Calculated properties

Task: estimate the r2SCAN+rVV10 result for a C atom (bonded to H, O and 2 C; one of 4 alike) of intact adsorbed Hf(OiPr)4 on SiO2(101) (α-cristobalite, single SiOH: 4.9 nm⁻²) (adsorbed at a surface density of 0.61 × 10¹⁴ per cm²) (remark: at best metastable, as a reacted form is lower).
Answer: bond length d(C-H) 1.10 Å, bond length d(C-O) 1.41 Å, bonded C–C distance 1.52 Å and height h above the top non-H atom of the adsorbate-free slab 4.6 Å